First-principles data

1. adsorbate-free Si(100) with tilted dimers in a p(2×2) arrangement, band of the antisymmetric Si-C stretch of CH3 bonded to Si (mixed with the rock of CH3 bonded to Si; the higher in wavenumber of 2 such; one mode per cell) at the reacting site after the step SiMe3Cl → SiMe3* + Cl*, slab model with a cell area of 1.2 nm²: rev-vdW-DF2 (remark: not checked against measurements; the product may have lower forms) IR intensity per cell from the dynamic dipole normal to the surface 0.0 km/mol
2. H-terminated Ge(100)-(2×1) (one H per dimer atom), etch step (*Ge)2(*GeH)Ge(OH) + HF(g) → (*Ge)2GeF(OH) + *GeH2 (HF breaking the Ge-Ge dimer bond), lateral cell size: 1.28 nm²: r²SCAN+rVV10 Δμ⊥ per cell (initial surface → TS, outward positive) -0.09 e Å, Hirshfeld charge of the reacting F in the TS -0.16 e, Hirshfeld charge of the reacting H in the TS 0.08 e, shift in the cell's outward dipole moment in the adsorbed-product state, referenced to the surface before the step -0.08 e Å
3. V_O defect in the interface region of a-La2O3 on a-HfO2, 1.2 Å deep in the a-La2O3 layer measured from interface 1, bonded to 1 Hf and 3 La: HISS (remark: one site in one model; includes a wider rearrangement of the stack; not converged with the cell's size; a lower structure may be missing; the same calculation in HSE06 missed its lab check) effective correlation energy U for defect charge q = +1 0.22 eV
4. 4H-SiC (space group P63mc), V on Si's site, 4H polytype, quasi-cubic (k) Si site, charge -1, 2 unpaired electrons: HSE06 (partly with r²SCAN force constants) + T-matrix (remark: not checked against measurements; the defect's scattering is probably a little low; a charged defect's resonance can depend on the cell's size; leaves out scattering by the defect's spin or reorientation; from a small supercell, whose images affect the defect strongly) frequency of the lowest phonon-scattering resonance, sharp or broad, determined from scattering phase shifts 5.4 THz
5. CH3CH(CH3)OH(ads) → CH3C(CH3)OH(ads) + H(ads) on chd-precovered (1.9 nm⁻²) Ru(0001), 1.59 nm² cell, chd: 1,3-cyclohexadiene: harmonic transition-state theory on r²SCAN+rVV10//rev-vdW-DF2 (remark: the same calculation in rev-vdW-DF2 missed its lab check on clean surfaces' barriers; may be too fast, as any rise to the separated fragments isn't counted) base-10 logarithm of the forward reaction rate constant in s⁻¹ at 200 °C 6.0, base-10 logarithm of the forward reaction rate constant in s⁻¹ at 300 °C 7.1, base-10 logarithm of the forward reaction rate constant in s⁻¹ at 400 °C 7.9
6. wurtzite GaN (space group P63mc), interstitial gold (Au_i), charge 0, spin 1/2, about C1 symmetry, nucleus: Ga with 2 N at 1.90 to 1.91 Å, 1 Au at 2.29 Å and 3 Ga at 2.50 to 2.72 Å, part of the defect and with the most spin: PBEsol on HSE06 geometries (remark: the isotropic part lacks core polarization) Fermi contact term for ⁶⁹Ga 2659 MHz, ⁶⁹Ga anisotropic hyperfine parameter b (A∥ = a + 2b) 76.9 MHz
7. dissociation of adsorbed AlCl3 into adsorbed AlCl2 and Cl on the I-covered, Al-terminated Al3Ti(110) surface (6.4 I nm⁻²), periodic surface cell of 1.4 square nanometres: harmonic transition-state theory on optB88-vdW//rev-vdW-DF2 (remark: the same calculation in rev-vdW-DF2 missed its lab check on clean surfaces' barriers; an adsorbed state may be short-lived; the layer has a lower arrangement that the search missed; the saddle has no imaginary mode on a rigid slab; getting through the layer probably has a higher barrier; the saddle is mainly another motion than the bond's breaking; may be too fast, as any rise to the separated fragments isn't counted) base-10 logarithm of the forward reaction rate constant in s⁻¹ at 200 °C -5.5, base-10 logarithm of the forward reaction rate constant in s⁻¹ at 300 °C -2.5, base-10 logarithm of the forward reaction rate constant in s⁻¹ at 400 °C -0.4
8. beta-Ga2O3 (space group C2/m), Hf on Ga's site next to interstitial O, charge -1, on the Ga site with 6 O at 1.94 to 2.07 Å, atom: Hf with 7 O at 2.04 to 2.31 Å, part of the defect: PBEsol ΔSCF on r²SCAN geometries (remark: such values missed their lab check, which had only other elements; the frozen core may make Hf's shifts 10 to 20% too large) Hf 4f BE shift referenced to the hafnium-on-gallium defect with charge +1 -1.49 eV
9. a single In adatom on bare C54-TiSi2(001), unreacted with the surface: r²SCAN+rVV10 (remark: this method missed its lab check; rests on an intact structure that is metastable against reacting with the surface; the thin slab distorts; the surface is metastable, as it has a lower form) adsorption energy relative to the isolated gas-phase atom (positive = exothermic) 2.57 eV
10. amorphous Ga-Zn-O with Ga:Zn = 1:2, Zn atom (bonded to 4 O at 1.92 to 2.10 Å) (the lower in coupling of 2 such), defect-free, melt-quenched sample 6: r²SCAN with semicore states (remark: such values missed their lab check; a learned potential made the glass) ⁶⁷Zn quadrupole coupling C_Q (eQV_zz/h) -12.0 MHz
11. surface reaction HCO_ads → CO_ads + H_ads on Ti5Si3(0001), Si/Ti termination: rev-vdW-DF2 (remark: the program warned about an electronic state) C-H separation at the saddle point for the dissociating bond 1.42 angstrom, TS imaginary mode frequency with a frozen slab (absolute value) 335 cm⁻¹, transition-state net Bader charge of the adsorbate -1.29 e, ZPE(TS) − ZPE(reactant state) -0.14 eV
12. β-Si3N4, titanium–carbon complex (TiSi–CSi), charge-state-specific ground-state geometry: hybrid DFT (HSE06) (remark: its two charges lie on unlike sites or axes; not checked against measurements) (0/-) defect level above the top of the valence band 3.37 eV, pressure coefficient of the (0/-1) transition level relative to the valence band maximum 46 meV/GPa, pressure coefficient of the depth of the (0/-1) charge transition level below the conduction band edge -32 meV/GPa
13. MgZnO2 (Pmc21) with 12.5% of the Zn sites occupied by Si (2.6×10²¹ cm⁻³), ordered alloy host, neutral periodic dopants, undoped r2SCAN lattice kept, Wyckoff site symmetry m, no SOC: LAK on r²SCAN geometries (remark: not checked against measurements; the host is distorted throughout the cell; the conduction band edge is ill-defined) E(lowest split CBM level, doped) − E_CBM(undoped) -1.127 eV, spectral weight of the lowest level formed by splitting of the conduction band edge Ec 51 %, E(2nd-lowest split CBM level, doped) − E_CBM(undoped) 1.328 eV, fraction of conduction-band-edge spectral weight in the second lowest of the split levels 38 %
14. the gas-phase protolysis Al(CH3O)(CH3)Cl + CH3OH → Al(CH3O)2Cl + CH4: PBE0-D3(BJ)//ωB97X-D3(BJ) H(products) − H(reactants) at 298 K -115.2 kJ mol⁻¹
15. amorphous In-Ga-Zn-O (In:Ga:Zn = 5:1:6), O atom (neighbours Zn at 1.90 Å (which has 4 O), Zn at 1.90 Å (4 O), Zn at 2.00 Å (4 O), Zn at 2.05 Å (4 O)), defect-free, melt-quenched sample 6: HSE06 ΔSCF on r²SCAN geometries (remark: not checked against measurements; a learned potential made the glass) O 1s binding energy relative to the average for oxygen in the defect-free film 0.03 eV
16. Rh (space group Fm-3m), substitutional Hf (Rh site) at the 1/2⟨110⟩ dislocation of edge character, Burgers vector b = 1/2⟨110⟩, ξ = ⟨112⟩, glide on (111), linear defect density of 1 per 9.3 Å: RPBE on PBEsol geometries (remark: the same calculation in r2SCAN missed its lab check in other metals) binding energy to the dislocation (positive = attractive) 0.58 eV
17. Si3H8 on Si-terminated IrSi(011) (cell axes b < a < c) pre-covered with 8.9 Cl/nm², periodic surface cell of 1.57 square nanometres: r²SCAN+rVV10//rev-vdW-DF2 (remark: the same calculation in rev-vdW-DF2 missed its lab check on clean surfaces; an adsorbed state may be short-lived; it may split as it lands; it binds differently on the clean surface) change in adsorbate binding energy from the clean surface (positive = weakened, negative = strengthened) 0.34 eV
18. hydroxylated α-cristobalite SiO2(101) (single silanols, 4.9 OH/nm²), band of the Hf-Cl stretch of Cl bonded to Hf (2 modes per cell) at the reacting site after the step O-HfCl3* + MeNH2 → O-HfCl2(NHMe)* + HCl (earlier: HfCl4 binds at O-H and loses Cl as HCl), slab model with a cell area of 1.6 nm²: r²SCAN+rVV10 (remark: not checked against measurements; the product may have lower forms; less sure, as it couples to atoms that were held) IR intensity per cell from the dynamic dipole normal to the surface 30 km/mol
19. initially bare Cu(100), after adsorbing 11.8 S per nm², reaction H2S(g) → S(surface) + H2(g), 1.01 nm² cell: rev-vdW-DF2//r²SCAN+rVV10 (remark: r2SCAN+rVV10 missed its lab check; a rebuilt layer, which a real surface needn't reach) average reaction energy from zero to this coverage -0.89 eV
20. amorphous Al2O3 (bare surface), etch step CH3F(g) → CH3 (on 1 O) + F (on 1 Al), with the surface's O-Al and O-Al formed, and O-Al parted (CH3F breaking its C-F bond), lateral cell size: 1.11 nm²: transition-state theory on RPBE//r²SCAN+rVV10 (remark: not checked against measurements; one patch of a glass that a learned potential made) log10 of the forward rate per vacant site (s⁻¹) from the gas at a reactant partial pressure of 1 Torr and 250 °C -4.8, log10 of the forward rate per vacant site (s⁻¹) from the gas at a reactant partial pressure of 1 Torr and 600 °C -1.8, log₁₀ of the surface reaction rate constant k (s⁻¹) from the adsorbed state at 25 °C -4.7, log₁₀ of the surface reaction rate constant k (s⁻¹) from the adsorbed state at 250 °C 2.6, log₁₀ of the surface reaction rate constant k (s⁻¹) from the adsorbed state at 600 °C 6.6
21. amorphous Ga-Zn oxide (Ga:Zn = 2:1), Ga atom (bonded to 4 O; 3.72 Å from the defect) at an O vacancy (charge +2; the missing O was bonded to 3 Ga and 1 Zn; nearest metals Ga at 2.4 Å, Ga at 2.4 Å, Ga at 2.5 Å, Zn at 2.7 Å and Zn at 3.0 Å): DFT (r2SCAN) (remark: such values missed their lab check; a learned potential made the glass; includes a lasting rearrangement of the glass) nuclear quadrupole coupling constant C_Q of ⁷¹Ga -19.1 MHz, EFG tensor asymmetry 0.84
22. polar orthorhombic (Pca21) ZrO2 with La on 6.25% of the cation sites and compensating vacancies on 1.56% of the O sites, (111) film at -1% biaxial strain, one quasi-random Zr30La2O63 cell: r²SCAN+rVV10 mean anion polar displacement (fluorite reference) 0.280 angstrom
23. amorphous InGaZnO4, reaction In-O + HBr → In-Br + H-O of one molecule with one In-O bond, at one 2.2 Å bond picked as typical, with the attacked In bonded to 5 O, and the leaving O to 2 Zn and 2 In at angles of 103°, 104° and 105° to the bond: r²SCAN on r²SCAN+rVV10 geometries (remark: the same calculation in r2SCAN+rVV10 missed its lab check on reaction energies; a learned potential made the glass; other bonds change too; the search is unsure in glasses with a metal; the molecule falls apart with no barrier) E(product) − E(empty glass) − E(free molecule) 1.78 eV
24. amorphous In-Ga-Zn-O (In:Ga:Zn = 3:2:1), O atom (bonded to 2 In and 1 Zn at 1.93 to 2.14 Å), defect-free, melt-quenched sample 8: LAK on r²SCAN geometries (remark: such values missed their lab check; a learned potential made the glass) oxygen-17 quadrupolar coupling C_Q 3.67 MHz
25. interstitial O atom in the vicinity of the a-Al2O3/a-In3GaZn2O8 interface, 1.5 Å from interface 2 in a-Al2O3, bonded to 2 O for q = +2 and to 2 Al + 1 Ga for q = -2: hybrid DFT (HSE06) (remark: one site in one model; the glass itself may hold the carrier; not converged with the cell's size; its depth differs with its charge; this method missed its lab check; includes rebonding) mass-weighted atomic displacement on charge capture or emission, ΔQ (+2/+1) 8.9 amu^½ Å
26. outward diffusion of H at the Mo/Si-terminated tetragonal MoSi2(110) surface, 1.9 H atoms/nm², from its most stable site up to 2.15 Å deep to that on the surface, no tunneling: r²SCAN+rVV10 + harmonic transition-state theory on rescaled rev-vdW-DF2 geometries and vibrations (remark: not checked against measurements) decadic logarithm of the 200 °C rate coefficient in s⁻¹ 11.1, decadic logarithm of the 300 °C rate coefficient in s⁻¹ 11.5, decadic logarithm of the 400 °C rate coefficient in s⁻¹ 11.7
27. reaction Ni(CH2CHCH2)(Cp)* → Ni(CH2CHCH2)* + (Cp)* on Si-terminated NiSi2(111) precovered with 5.2 CH3 per nm², periodic surface cell of 1.15 square nanometres: RPBE//rev-vdW-DF2 (remark: DFT didn't follow the whole path; the clean surface's value is doubtful; it binds differently on the clean surface) transition-state energy relative to that on the clean surface, both referenced to the gas phase 1.87 eV
28. Ir(100) surface carrying 10.2 adsorbed sulfur atoms per nm², with no termination before adsorption, in-plane supercell area: 1.18 nm2: r²SCAN+rVV10 q_Ir from Bader analysis before modification, averaged over surface Ir that will bond to 2 added S -0.06 e, mean net atomic charge (Bader) after modification, surface Ir with 2 added S neighbors 0.14 e, dbb(Ir–Ir), mean over intact back bonds, before modification, surface Ir bonded to 2 added S 2.673 angstrom, average length of the unbroken Ir–Ir back bonds after surface modification, for surface Ir atoms with 2 added S attached 2.701 angstrom
29. HfSiO4 (space group I41/amd), P on Si's site next to interstitial H, charge 0, atom: Hf with 8 O at 2.10 to 2.29 Å, 3.1 Å from the defect: PBEsol ΔSCF on r²SCAN geometries (remark: such values missed their lab check, which had only other elements; the frozen core may make Hf's shifts 10 to 20% too large) Hf 4f core-level binding energy shift from the defect-free crystal -0.26 eV
30. reaction Cu(dmap)2* + H* → Cu(dmap)* + Hdmap* on Al-terminated θ-CuAl2(001), Hdmap: 1-dimethylamino-2-propanol, dmap: 1-dimethylamino-2-propoxide: r²SCAN+rVV10//rev-vdW-DF2 (remark: this method puts whole depositions too far uphill; a bond is so stretched that an adsorbate may be little more than its pieces) energy of reaction with all species adsorbed separately 0.24 eV
31. Si2CN4 (space group Aea2), cobalt-for-carbon substitution (CoC): r²SCAN with HSE06 band edges (remark: such peaks were too low in GaN; this method missed its lab check on levels) peak emission energy Eem for hole capture at charge -1 (if radiative) 2.06 eV
32. hydroxylated monoclinic HfO2(-111), with 2.3 terminal OH and 2.3 bridging OH per nm², band of the Hf-N stretch of NH bonded to C and Hf (mixed with the skeletal bend at CH bonded to two C; bend of NH bonded to C and Hf; the higher in wavenumber of 2 such; one mode per cell) at the reacting site after the step OH* + aniline → NHPh* + H2O, 1.3 nm² cell: rev-vdW-DF2 (remark: not checked against measurements; the product may have lower forms) IR intensity per cell from the dynamic dipole normal to the surface 0.0 km/mol